Calculated properties

Calculations on a neutral vacant N site (Va_N) (site 4 of 6) in Ti2N2O (P1, no. 1) (30-atom host supercell, chemical potentials taken from the elemental phases) with DFT (PBEsol) (remark: doubtful: it relaxed to a cell whose proportions differ from the given one's by over 8%) yield a defect formation energy of 1.11 eV. With hybrid DFT (HSE06), we obtain for the Na3NbSe4(0 0 1) surface (I-43m, no. 217) (7.4-Å-thick slab) a calculated smallest direct gap of 2.602 eV. With PET-MAD-S 1.6 (machine-learned potential), we obtain for Mg5La2Y (I4/mmm, no. 139) an energy of formation of -0.09 eV per atom. With HSE12, we obtain for AgPdZnSi2 (C2, no. 5) a calculated band gap of 0.00 eV. Calculations on Ga on the Si site (Ga_Si) in Fe5B2Si (Fmmm, no. 69) (1 out of 4) with DFT (r2SCAN) (remark: doubtful: it includes the strain energy of another functional's geometry) yield a substitution energy of 0.85 eV. Calculations on a (001) slab of Au4Cu2Zn3 (film thickness ~12 Å, plane indexed on the ordered lattice, Pd replacing the outermost Au atoms) with hybrid DFT (HSE06) (remark: doubtful) yield a density of states within about 0.2 eV of the Fermi level of 0.243 states/eV per atom. With EAM (force field), we obtain for Co2Pt5Ni3 (C2/m, no. 12) a lowest optical phonon at the zone centre (negative if imaginary) of 62.00 cm⁻¹. With DFT (PBEsol), we obtain for a neutral Sb-on-Pd antisite (12-fold site) in Pd6SnSb2 (P-62m) (27-atom cell, from the pure elements) (remark: doubtful) a defect formation energy of 2.65 eV. With SevenNet-0+D3(BJ) (machine-learned potential), we obtain for Au on the Zn site (Au_Zn) in ZnTe (P6422, no. 181) (1 out of 12) a substitution energy of 0.40 eV. With DFT (PBEsol), we obtain for As substituting for O in ZnAlNO (Pmc21) (1 in 8) a substitution energy of 7.12 eV. Calculations on In on the Sn site (In_Sn) in SnWO5 (C2, no. 5) (1 out of 4) with DFT (PBEsol) yield a net spin moment of the cell of 0.933 μB and a largest spin moment on one atom of 0.380 μB. With HSEsol, we obtain for La3AgO6 (P2/m, no. 10) a calculated band gap of 2.51 eV. With BEEF-vdW, we obtain for KNdS2 (R-3m, no. 166) a net moment of 0.75 μB per atom. Calculations on the FePdNi3(0 0 1) surface (P-1, no. 2) (10.7-Å-thick slab) with DFT (r2SCAN) yield a mean distance to the nearest neighbour of 2.446 Å, a distance between the film's outermost nuclei of 9.644 Å and a shortest distance between two atoms of 2.400 Å. Calculations on Ge on the Cu site (Ge_Cu) in CsCl-type PdCu (1 out of 16) with hybrid DFT (HSE06) yield a density of states within about 0.4 eV of the Fermi level of 0.217 states/eV per atom. Calculations on the AlBAs2(11-20) surface (R3m, no. 160) (7.3-Å-thick slab) with optB88-vdW yield a calculated smallest direct gap of 1.188 eV.